| crystal | symmetry | functional | result |
|---|---|---|---|
| Ni2LaGe2 | I4/mmm | r2SCAN | quadrupole coupling size (Ni) 2.38 MHz; highest NQR line (Ni) 1.19 MHz; field gradient Vzz (Ge) 9.62 ×10²¹ V/m²; field gradient's asymmetry (Ge) 0.00; quadrupole coupling size (Ge) 45.6 MHz; highest NQR line (Ge) 7.60 MHz |
| Sn2Zn2La | I4/mmm | r2SCAN | quadrupole coupling size (Zn) 4.68 MHz; highest NQR line (Zn) 1.40 MHz; field gradient Vzz (Sn) 13.2 ×10²¹ V/m²; field gradient's asymmetry (Sn) 0.00 |
| MnRb3H8 | P63mc | r2SCAN | quadrupole coupling size (Mn) 22.9 MHz; highest NQR line (Mn) 6.87 MHz |
| CaSr2TeO6 | R-3 | r2SCAN | quadrupole coupling size (O) 5.98 MHz; highest NQR line (O) 1.78 MHz |
| NiNbTa | Ima2 | r2SCAN | quadrupole coupling size (Nb) 31.9 MHz; highest NQR line (Nb) 5.14 MHz; field gradient Vzz (Ni) 2.59 ×10²¹ V/m²; field gradient's asymmetry (Ni) 0.02; quadrupole coupling size (Ni) 10.1 MHz; highest NQR line (Ni) 5.07 MHz |
| SrZnAl | Pnma | r2SCAN | quadrupole coupling size (Zn) 6.32 MHz; highest NQR line (Zn) 1.77 MHz; field gradient Vzz (Al) 1.44 ×10²¹ V/m²; field gradient's asymmetry (Al) 0.28; quadrupole coupling size (Al) 5.10 MHz; highest NQR line (Al) 1.51 MHz |
| TaSnGaO6 | P-31c | r2SCAN | quadrupole coupling size (O) 4.70 MHz; highest NQR line (O) 1.29 MHz |
| AgCuNi2N | P4/mmm | r2SCAN | quadrupole coupling size (Cu) 3.43 MHz; highest NQR line (Cu) 1.71 MHz; field gradient Vzz (Ag) -3.72 ×10²¹ V/m²; field gradient's asymmetry (Ag) 0.00; field gradient Vzz (N) 2.78 ×10²¹ V/m²; field gradient's asymmetry (N) 0.00 |